According to full matrix elements in PBEsol, on HSE06's bands, hexagonal LiH (lithium hydride) [P6_3/mmc, No. 194] (carriers: holes) has a μ_h from full matrix elements of 260 cm2/V·s. According to full matrix elements in PBEsol, on HSE06's bands, cubic LiZnP (lithium zinc phosphide) [F-43m, No. 216] (carriers: holes) has a μ_h from full matrix elements of 160 cm2/V·s. At the full matrix elements in PBEsol, on HSE06's bands level, cubic RbMgH3 (rubidium magnesium hydride) [Pm-3m, No. 221] (carriers: holes) shows a μ_h from full matrix elements of 260 cm2/V·s. At the full matrix elements in PBEsol, on HSE06's bands level, cubic Ag1 Bi1 Ra2 [Fm-3m, No. 225] (carriers: holes) shows a μ_h from full matrix elements of 190 cm2/V·s.